## P63/mmc Zr(10-11) on Pm-3m SrMg(110)
r2SCAN+rVV10 results
work per unit area to separate the interface into two free surfaces: 1.88 J m⁻²
shortest interatomic distance across the interface: 3.04 Å
work function difference (film minus the substrate): 0.76 eV

## tetragonal SnO2(100) grown on orthorhombic RuP2(010)
r2SCAN+rVV10 results
work per unit area to separate the interface into two free surfaces: 1.78 J m⁻²
shortest interatomic distance across the interface: 1.56 Å
potential step due to the interface dipole: 1.17 eV

## R-3m HgIn(10-14) on I-4 ZnIn2Se4(100)
r2SCAN+rVV10 with HSE06 band edges results
remark: this method failed a lab check: a barrier's change between two metals on one substrate
ΦBn: 0.30 eV
ΦBp: 1.52 eV

## InAlAs2(110)–MoNi4 interface
r2SCAN with HSE06 band edges results
remark: this method failed its lab check
ΦBn: 0.50 eV
ΦBp: 0.86 eV

## pyrochlore Gd2Ti2O7(100) grown on orthorhombic CaSO4(010)
r2SCAN+rVV10 results
work per unit area to separate the interface into two free surfaces: 0.92 J m⁻²
shortest interatomic distance across the interface: 2.19 Å
potential step due to the interface dipole: 0.19 eV

## Zr(0001)/SnO(001) interface
r2SCAN+rVV10 results
interfacial distance: 2.61 Å

## I41/a SrWO4(101) on I41/a HfGeO4(001)
r2SCAN+rVV10 results
work per unit area to separate the interface into two free surfaces: 0.63 J m⁻²
shortest interatomic distance across the interface: 2.17 Å
potential step due to the interface dipole: -1.28 eV

## Pnma BaCO3(100) on P3121 BeF2(10-10)
r2SCAN+rVV10 results
shortest interatomic distance across the interface: 1.60 Å
potential step due to the interface dipole: -1.78 eV

## Ni(001) on PtCoO2(01−12) (delafossite structure)
r2SCAN+rVV10 results
reversible work per unit area to separate the interface into two free surfaces: 3.15 J m⁻²
W_adh (upper limit 2 × metal surface energy): 3.15 J m⁻²
Young's contact angle: 85 °
interfacial distance: 1.60 Å

## C54-TiSi2(311)/Si(111) interface with Ge substituted for Si, 1.3 x 10^14 cm^-2
r2SCAN results
remark: an idealized interface; this method failed its lab check
ΔφBn, doped minus clean interface: -0.01 eV

## CrSbS4 (2L)
r2SCAN+rVV10 results
normal stiffness Kn: 49.0 GPa/nm
shear stiffness: 17.7 GPa/nm
interlayer gap between outermost atomic planes: 2.931 Å

## I-42d MgGeAs2(110) on I-42d AgAlSe2(110), fit 2
HSE06 results
remark: this method missed its lab check
valence band offset of the film with respect to the substrate: 0.69 eV
conduction band offset of the film with respect to the substrate: -0.09 eV

## Sr0.5Pb0.5HfO3/PbZrO3 on PbZrO3(001)
a dielectric-dependent hybrid + SOC results
remark: this method failed a lab check: barrier for electrons
conduction band offset of the second layer with respect to the first layer: -0.793 eV

## I-43d Bi4Ge3O12(110) on Pnma YAlO3(100)
r2SCAN+rVV10 with HSE06 band edges results
valence band offset of the film with respect to the substrate: 0.02 eV

## largely disordered Pb on amorphous HfO2 with 2 O/nm² between them
r2SCAN results
remark: a learned potential made the glass
vacuum WF of the gate electrode with the dielectric removed: 4.691 eV
unrelaxed work of separation: 2.234 J m⁻²

## Cu(001)/β-gallia-type Al2O3(100) interface
r2SCAN+rVV10 results
interfacial distance: 2.47 Å

## amorphous Si0.6Al0.4O1.8 on monolayer WSe2
r2SCAN with hybrid band edges results
remark: a learned potential made the glass; this method failed its lab check
conduction-edge offset (insulator minus the semiconductor): 1.745 eV
valence-edge offset (barrier for holes from the semiconductor into the insulator): 5.201 eV

## AlN(000-1)–PdIn interface
r2SCAN results
interface energy: 2.07 J m⁻²

## Cl interstitial at the MoSi2(001)/Si(110) interface, 1.59 x 10^14 cm^-2
r2SCAN results
remark: another sort of site lies lower; a lone dopant may differ; an idealized interface; this method failed its lab check
ΦBn: 0.33 eV
φB,p: 0.45 eV

## Pnnm CuSe2(101) on Fd-3m Ge(100)
r2SCAN+rVV10 results
remark: this method failed a lab check: work of separation
work per unit area to separate the interface into two free surfaces: 1.18 J m⁻²

## cubic YB6(111) grown on tetragonal NdOBr(001)
r2SCAN+rVV10 results
shortest interatomic distance across the interface: 3.13 Å
potential step due to the interface dipole: 0.39 eV

## Sn(100)/TiC(001) interface
r2SCAN+rVV10 results
reversible work per unit area to separate the interface into two free surfaces: 1.56 J m⁻²
W_adh (upper limit 2 × metal surface energy): 1.19 J m⁻²
Young's contact angle: 0 °
interfacial distance: 2.32 Å

## Fm-3m Cu(110) on F-43m LiAlGe(110)
r2SCAN+rVV10 results
remark: this method failed a lab check: work of separation
work per unit area to separate the interface into two free surfaces: 2.41 J m⁻²

## Si(001)–Hf2Si interface, with segregated Ag
r2SCAN results
interface energy: 1.17 J m⁻²

## ZnTe(110)–PtGe interface
r2SCAN results
interface energy: 0.95 J m⁻²

## Ni(001)/rutile-type GeO2(110) interface
r2SCAN+rVV10 with HSE06 band edges results
ΦBn: 1.25 eV

## CuZn(110)/ScB2(10−11) interface
r2SCAN+rVV10 results
reversible work per unit area to separate the interface into two free surfaces: 2.82 J m⁻²
W_adh (upper limit 2 × metal surface energy): 2.82 J m⁻²
Young's contact angle: 42 °
interfacial distance: 1.83 Å

## cubic BAs(110) grown on tetragonal AlInAs2(112) [zincblende (110)]
r2SCAN+rVV10 results
work per unit area to separate the interface into two free surfaces: 1.39 J m⁻²
shortest interatomic distance across the interface: 2.06 Å
potential step due to the interface dipole: 0.69 eV

## Ga2AsSb(110)–In interface
r2SCAN results
interface energy: 0.31 J m⁻²

## cubic Mg2Ge(111) grown on orthorhombic Sb2S3(100)
r2SCAN+rVV10 results
work per unit area to separate the interface into two free surfaces: 0.50 J m⁻²
shortest interatomic distance across the interface: 2.47 Å
potential step due to the interface dipole: -0.91 eV

## orthorhombic Cu3Sn(001) grown on monoclinic Al2O3(100)
r2SCAN+rVV10 results
shortest interatomic distance across the interface: 2.76 Å
potential step due to the interface dipole: 0.49 eV

## interfacial aluminum impurity on silicon lattice sites, TiN(111) on Si(111), 0.65 x 10^14 cm^-2
r2SCAN results
remark: the reference site may not be converged; an idealized interface; this method failed its lab check
impurity energy at the interface relative to the Si interior: -1.03 eV